DFT results

Within r²SCAN+rVV10, the etch step (*O)2SiF2 + HF(g) + H2O(g) → (*O)SiF3 + *OH + H2O(g) (HF breaking the Si-O back bond, with H2O as the proton's relay) on amorphous SiO2 slab carrying 4.1 F atoms per nm² of surface (at the Si that starts bonded to F at 1.56, F at 1.58, O at 1.60 and O at 1.61 Å, whose 1.61 Å bond breaks, 1.45 nm² cell) (remark: not checked against measurements; one patch of a glass that a learned potential made; one site of one small amorphous model; the surface is metastable, as it has a lower form) is found to have a pre-reaction coadsorption energy of the two molecules (negative values indicate binding) of -1.15 eV, an overall reaction energy (isolated reactants to isolated products) of -0.39 eV, an E(adsorbed products) − E(separated reactants) of -1.03 eV and a desorption energy of the gas-phase product of 0.64 eV.

MoCl5 adsorbed on a full inhibitor layer of isopropanol (bound by iPrOH → C3H7O* + ½ H2; 4.0 per nm²) on W(110) (clean surface) (1.48 nm² cell) was studied in transition-state theory on r²SCAN+rVV10 (remark: not checked against measurements; the inhibitors move aside, over an unknown barrier; with estimated vibrations), where its activation energy for molecular desorption from the Arrhenius equation at 400 °C equals 4.90 eV, its log10 of the pre-exponential factor for molecular desorption in s⁻¹ at 400 °C equals 18.7, its base-10 logarithm of the rate constant for desorption of the intact molecule in s⁻¹ at 250 °C equals -28.6, its base-10 logarithm of the rate constant for desorption of the intact molecule in s⁻¹ at 400 °C equals -18.0 and its base-10 logarithm of the rate constant for desorption of the intact molecule in s⁻¹ at 550 °C equals -11.4.

Within optB88-vdW//rev-vdW-DF2, Co3Si in P6_3/mmc (remark: not checked against measurements) is found to have a free energy of formation at 200 °C from harmonic phonons of -0.207 eV/atom, a free energy of formation at 300 °C from harmonic phonons of -0.206 eV/atom and a free energy of formation at 400 °C from harmonic phonons of -0.205 eV/atom.

Within LAK on r²SCAN geometries, an O atom (bonded to 1 In and 3 Zn; 3.87 Å from the defect) at an O vacancy holding one H (charge +1; as H on metal; the missing O was bonded to 3 In and 1 Zn; nearest metals Zn at 2.0 Å, In at 2.1 Å, In at 2.2 Å, In at 2.7 Å and Zn at 2.8 Å) in amorphous In-Zn oxide (In:Zn = 1:3) (remark: such values missed their lab check; a learned potential made the glass) is found to have a ¹⁷O quadrupolar coupling constant C_Q of -2.84 MHz.

Interstitial oxygen atom at a 30° Shockley partial dislocation in Si in Fd-3m (Burgers vector 1/6⟨112⟩, line along ⟨110⟩, glide plane (111), core structure: glide set, with its core atoms paired along the line, one defect per 15.4 Å of line) was studied in HSE06 on r²SCAN geometries (remark: the same calculation in r2SCAN missed its lab check; may be wrong, to judge by measurements), where its segregation energy to the dislocation for charge state 0, sign chosen so that positive means attraction equals 0.93 eV.

Within RPBE, W replacing Si (W_Si) in RhSi in Pnma (remark: not checked against measurements) is found to have an E_f − E_f,min for W sites, Rh-rich limit bounded by zero native defect formation energy of 0.00 eV, an E_f − E_f,min for W sites, Si-rich limit bounded by zero native defect formation energy of 3.51 eV and a ΔE_f relative to the most stable W site (midpoint chemical potentials) of 0.67 eV.

the Σ9 (114)[1-10] symmetric tilt grain boundary in rock-salt TaC was studied in r2SCAN meta-GGA, where its min. C-C interatomic distance, d_min equals 1.49 angstrom, its min. C-Ta interatomic distance, d_min equals 2.07 angstrom and its min. Ta-Ta interatomic distance, d_min equals 2.93 angstrom.

An interstitial Co atom (Co_i) in cubic BN (in the lowest form on its migration path) was studied in r2SCAN meta-GGA (remark: a rival form or path lies close; not checked against measurements), where its algebraically smallest eigenvalue of P_ij, the elastic dipole tensor, in the 0 charge state (positive if the crystal expands) equals 17.8 eV, its P_2 (q = 0), elastic dipole tensor eigenvalue with P_1 ≤ P_2 ≤ P_3 (positive for expansion) equals 51.4 eV and its maximum eigenvalue of the elastic dipole tensor P_ij for q = 0 (positive = expansive) equals 51.4 eV.

Within ωB97M(2)//PBE0-D3(BJ), the gas-phase reaction [Ca(OH)2]2 → 2 Ca(OH)2 (remark: not checked against measurements) is found to have a 298 K dissociation enthalpy of 258.0 kJ mol⁻¹.

A Zn atom (bonded to 4 O; 3.43 Å from the defect) at an O vacancy holding one H (charge +1; as H on metal; the missing O was bonded to 1 In, 2 Ga and 1 Zn; nearest metals Ga at 1.9 Å, Ga at 2.2 Å, In at 2.3 Å, Zn at 2.5 Å and Ga at 3.0 Å) in amorphous InGaZnO4 with a low mass density of 4.75 g cm⁻³ was studied in HSE06 on r²SCAN geometries (remark: such values missed their lab check; a learned potential made the glass; the sign means little, as η is near 1), where its C_Q(⁶⁷Zn) equals -18.3 MHz.

Within HSE06 (partly with r²SCAN force constants) + T-matrix and Boltzmann transport, Fe replacing Al (Fe_Al) in zincblende AlAs (charge -1, 4 unpaired electrons, no free-carrier scattering) (remark: the same calculation in r2SCAN missed its lab check on dopants that give free carriers; the defect's scattering is probably a little low; leaves out scattering by the defect's spin or reorientation) is found to have a critical defect concentration for a 10% drop in κ_L at room temperature of 5.2e+18 cm^-3 and a critical defect concentration for a 50% drop in κ_L at room temperature of 8.3e+19 cm^-3.

Within HSE06 on r²SCAN geometries, a Zn atom (bonded to 4 O at 1.93 to 2.04 Å) in amorphous In-Ga-Zn oxide (In:Ga:Zn = 1:3:2) (defect-free, quenched sample 1) (remark: such values missed their lab check; a learned potential made the glass) is found to have a C_Q(⁶⁷Zn) of 32.1 MHz.

Within PW6B95-D3(BJ)//ωB97X-D3(BJ), the reactant complex of the gas-phase reaction HfCp2Cl2 + Si(OH)2(OSiH3)2 → Hf(OSi(OH)(OSiH3)2)CpCl2 + CpH (singlet; second reactant: a molecular model of a geminal silanol; surface modeled: silica) (remark: not checked against measurements) is found to have a H − H(separated reactants) at 298 K of -43.6 kJ mol⁻¹.

Within r2SCAN meta-GGA, In2O3 (space group Ia-3) with 6.25% of the In atoms replaced by Sb (1.9×10²¹ cm⁻³) (periodic array of neutral dopants, site beside 6 O, at the undoped r2SCAN lattice, site symmetry -3) (remark: not checked against measurements) is found to have an average bond length around Sb of 2.226 angstrom, a Sb off-center displacement of 0.00 angstrom and an average distance from the original host atom to its nearest neighbors before substitution of 2.183 angstrom.

B2 YCd (r2SCAN structure) was studied in r2SCAN meta-GGA, where its Sharvin conductance per unit area through the (001) plane equals 0.537 ×10¹⁵ S/m², its Sharvin conductance per unit area through the (110) plane equals 0.601 ×10¹⁵ S/m² and its Sharvin conductance per unit area through the (111) plane equals 0.607 ×10¹⁵ S/m².

the reaction CH3COOH + Si(NH2)4 → Si(NH2)3(OC(O)(CH3)) + NH3 in aqueous solution (undissociated molecules at 1 mol/L in pure water, no explicit solvent) was studied in LC-ωPBE-D3(BJ)/SMD//B3LYP-D4 (remark: checked against only a few measurements), where its ΔG of reaction (25 °C) equals -36.8 kJ mol⁻¹.